According to LAK on r2SCAN geometries, an In atom (neighbours O at 2.07, 2.09, 2.13, 2.13 and 2.21 Å; nearest metal Ga at 3.03 Å; 2.12 Å from the defect) at an O vacancy (charge +1; the missing O was bonded to 2 In and 2 Zn; nearest metals In at 1.8 Å, In at 2.1 Å, Zn at 2.2 Å, Zn at 2.3 Å and Ga at 3.4 Å) in underdense amorphous InGaZnO4 of density 5.24 g/cm³ (remark: a learned potential made the glass; this form is never the stable one in HSE06) has a s-orbital spin population in the atom's PAW sphere of 0.004 electrons, a l = 1 projected spin population in the atom's PAW augmentation sphere of 0.015 electrons and a d contribution to the atomic spin moment inside the PAW sphere of 0.013 electrons.